[DFT-r2SCAN] BiLi2SeBr3 (R3m): m*e along the lightest axis = 0.25 m_0, maximum directional electron effective mass = 9.52 m_0, electron density-of-states effective mass = 0.61 m_0, splitting between the lowest and next conduction bands at the conduction band minimum = 1.25 eV, minimum energy separation to the next conduction band for states near the CBM = 1.14 eV, effective hole mass mh* along the direction of smallest mass = 1.89 m_0
[DFT-r2SCAN] tricalcium diantimonide (Ca3Sb2) (P-3m1): m*e along the lightest axis = 0.66 m_0, maximum directional electron effective mass = 0.76 m_0, electron density-of-states effective mass = 1.66 m_0, splitting between the lowest and next conduction bands at the conduction band minimum = 1.17 eV, minimum energy separation to the next conduction band for states near the CBM = 0.66 eV, energy separation between the CBM and the opposite-spin conduction band edge = 0.00 eV
[DFT-r2SCAN] CdNaCsO2 (I-4m2): m*e along the lightest axis = 0.33 m_0, maximum directional electron effective mass = 0.35 m_0, electron density-of-states effective mass = 0.33 m_0, splitting between the lowest and next conduction bands at the conduction band minimum = 2.71 eV, minimum energy separation to the next conduction band for states near the CBM = 2.60 eV, effective hole mass mh* along the direction of smallest mass = 4.03 m_0
[r2SCAN+rVV10] Ba2OTe (P4/nmm): m*e along the lightest axis = 0.30 m_0, maximum directional electron effective mass = 1.00 m_0, electron density-of-states effective mass = 0.44 m_0, splitting between the lowest and next conduction bands at the conduction band minimum = 0.82 eV, minimum energy separation to the next conduction band for states near the CBM = 0.67 eV, energy separation between the CBM and the opposite-spin conduction band edge = 0.00 eV
[a calculation of effective masses (r2SCAN on HSE06's structure, without spin-orbit coupling)] MoWTe3Se (Pm): m*e along the lightest axis = 0.61 m_0, maximum directional electron effective mass = 1.92 m_0, electron density-of-states effective mass = 1.38 m_0, splitting between the lowest and next conduction bands at the conduction band minimum = 0.32 eV, minimum energy separation to the next conduction band for states near the CBM = 0.29 eV, average effective mass of holes = 0.97 m_0
[a calculation of effective masses (r2SCAN on PBE0's structure, without spin-orbit coupling)] Mn2BiLaO6 (R3): m*e along the lightest axis = 0.92 m_0, maximum directional electron effective mass = 1.12 m_0, electron density-of-states effective mass = 1.53 m_0, splitting between the lowest and next conduction bands at the conduction band minimum = 1.57 eV, minimum energy separation to the next conduction band for states near the CBM = 1.33 eV, average effective mass of holes = 0.79 m_0
[r2SCAN+rVV10] ReCs2I6 (Fm-3m): m*e along the lightest axis = 1.26 m_0, maximum directional electron effective mass = 1.26 m_0, electron density-of-states effective mass = 1.88 m_0, splitting between the lowest and next conduction bands at the conduction band minimum = 0.32 eV, minimum energy separation to the next conduction band for states near the CBM = 0.17 eV, energy separation between the CBM and the opposite-spin conduction band edge = 0.00 eV
[a calculation of effective masses (r2SCAN on HSE06+D3's structure, without spin-orbit coupling)] ZrICl (R3m): m*e along the lightest axis = 0.70 m_0, maximum directional electron effective mass = 0.70 m_0, electron density-of-states effective mass = 2.26 m_0, splitting between the lowest and next conduction bands at the conduction band minimum = 1.23 eV, minimum energy separation to the next conduction band for states near the CBM = 0.79 eV, average effective mass of holes = 0.75 m_0
[DFT-PBE] TaCuTl2Se4 (Fddd): m*e along the lightest axis = 0.70 m_0, maximum directional electron effective mass = 1.65 m_0, electron density-of-states effective mass = 1.32 m_0, splitting between the lowest and next conduction bands at the conduction band minimum = 0.04 eV, minimum energy separation to the next conduction band for states near the CBM = 0.00 eV, effective hole mass mh* along the direction of smallest mass = 0.86 m_0
[DFT-r2SCAN] indium(II) telluride (InTe) (Cmc2_1): m*e along the lightest axis = 0.29 m_0, maximum directional electron effective mass = 0.33 m_0, electron density-of-states effective mass = 0.30 m_0, splitting between the lowest and next conduction bands at the conduction band minimum = 0.84 eV, minimum energy separation to the next conduction band for states near the CBM = 0.68 eV, effective hole mass mh* along the direction of smallest mass = 0.27 m_0; vs measured: InTe (tetragonal, I4/mcm): electron mass 0.09 m_e, hole mass 0.26 m_e
[DFT-r2SCAN] PbZnO2 (P4mm): m*e along the lightest axis = 0.53 m_0, maximum directional electron effective mass = 0.53 m_0, electron density-of-states effective mass = 0.64 m_0, splitting between the lowest and next conduction bands at the conduction band minimum = 2.26 eV, minimum energy separation to the next conduction band for states near the CBM = 2.11 eV, effective hole mass mh* along the direction of smallest mass = 0.55 m_0
[DFT-r2SCAN] B3AsP2 (R3m): m*e along the lightest axis = 0.257 m_0, maximum directional electron effective mass = 1.108 m_0, electron density-of-states effective mass = 2.398 m_0, splitting between the lowest and next conduction bands at the conduction band minimum = 0.87 eV, effective hole mass mh* along the direction of smallest mass = 0.32 m_0, largest principal effective mass of holes = 0.624 m_0
[DFT-r2SCAN] Al2GeI8 (C2/m): m*e along the lightest axis = 0.46 m_0, maximum directional electron effective mass = 1.27 m_0, electron density-of-states effective mass = 1.24 m_0, splitting between the lowest and next conduction bands at the conduction band minimum = 0.27 eV, minimum energy separation to the next conduction band for states near the CBM = 0.12 eV, effective hole mass mh* along the direction of smallest mass = 1.75 m_0
[DFT-r2SCAN] silver antimony disulfide (AgSbS2) (C2/c): m*e along the lightest axis = 0.18 m_0, maximum directional electron effective mass = 1.46 m_0, electron density-of-states effective mass = 1.04 m_0, splitting between the lowest and next conduction bands at the conduction band minimum = 0.32 eV, minimum energy separation to the next conduction band for states near the CBM = 0.02 eV, effective hole mass mh* along the direction of smallest mass = 0.21 m_0
[r2SCAN+rVV10] NaSbSe2 (C2/c): m*e along the lightest axis = 0.17 m_0, maximum directional electron effective mass = 4.454 m_0, electron density-of-states effective mass = 1.525 m_0, splitting between the lowest and next conduction bands at the conduction band minimum = 0.03 eV, effective hole mass mh* along the direction of smallest mass = 0.191 m_0, largest principal effective mass of holes = 0.807 m_0
[DFT-r2SCAN] Mg2AsI (P6_3mc): m*e along the lightest axis = 0.353 m_0, maximum directional electron effective mass = 1.799 m_0, electron density-of-states effective mass = 2.085 m_0, splitting between the lowest and next conduction bands at the conduction band minimum = 0.06 eV, effective hole mass mh* along the direction of smallest mass = 0.923 m_0, largest principal effective mass of holes = 10.127 m_0
[DFT-r2SCAN] Tl2TeO3 (C2): m*e along the lightest axis = 1.11 m_0, maximum directional electron effective mass = 1.72 m_0, electron density-of-states effective mass = 4.14 m_0, splitting between the lowest and next conduction bands at the conduction band minimum = 0.36 eV, minimum energy separation to the next conduction band for states near the CBM = 0.08 eV, effective hole mass mh* along the direction of smallest mass = 1.68 m_0
[DFT-r2SCAN] OsSbS (P2_1/c): m*e along the lightest axis = 0.92 m_0, maximum directional electron effective mass = 2.60 m_0, electron density-of-states effective mass = 4.12 m_0, splitting between the lowest and next conduction bands at the conduction band minimum = 0.06 eV, minimum energy separation to the next conduction band for states near the CBM = 0.00 eV, effective hole mass mh* along the direction of smallest mass = 0.63 m_0
[DFT-r2SCAN] Cs2InCrI6 (Fm-3m): m*e along the lightest axis = 1.74 m_0, maximum directional electron effective mass = 16.5 m_0, electron density-of-states effective mass = 9.06 m_0, splitting between the lowest and next conduction bands at the conduction band minimum = 0.00 eV, minimum energy separation to the next conduction band for states near the CBM = 0.00 eV, effective hole mass mh* along the direction of smallest mass = 0.25 m_0
[DFT-r2SCAN] Zn4Si4Sb3As5 (P1): m*e along the lightest axis = 0.13 m_0, maximum directional electron effective mass = 0.18 m_0, electron density-of-states effective mass = 0.14 m_0, splitting between the lowest and next conduction bands at the conduction band minimum = 0.39 eV, minimum energy separation to the next conduction band for states near the CBM = 0.34 eV, energy separation between the CBM and the opposite-spin conduction band edge = 0.00 eV
[DFT-r2SCAN] YNaGeS4 (P2_1): m*e along the lightest axis = 0.70 m_0, maximum directional electron effective mass = 7.86 m_0, electron density-of-states effective mass = 2.12 m_0, splitting between the lowest and next conduction bands at the conduction band minimum = 0.63 eV, minimum energy separation to the next conduction band for states near the CBM = 0.21 eV, energy separation between the CBM and the opposite-spin conduction band edge = 0.00 eV
[DFT-PBE] TaCu3Se3S (R3m): m*e along the lightest axis = 1.15 m_0, maximum directional electron effective mass = 1.32 m_0, electron density-of-states effective mass = 3.13 m_0, splitting between the lowest and next conduction bands at the conduction band minimum = 0.60 eV, minimum energy separation to the next conduction band for states near the CBM = 0.36 eV, effective hole mass mh* along the direction of smallest mass = 0.90 m_0
[DFT-PBE] Tl5Se2I (I4/mcm): m*e along the lightest axis = 0.187 m_0, maximum directional electron effective mass = 0.337 m_0, electron density-of-states effective mass = 0.313 m_0, splitting between the lowest and next conduction bands at the conduction band minimum = 0.10 eV, effective hole mass mh* along the direction of smallest mass = 0.248 m_0, largest principal effective mass of holes = 0.667 m_0
[DFT-r2SCAN] PaYBa2O6 (Fm-3m) (remark: or more): m*e along the lightest axis = 50 m_0, maximum directional electron effective mass = 50 m_0